DFT results

r2SCAN predicts that the ZrGeSi(151) surface (Cmcm) has a surface energy of 1.44 J/m².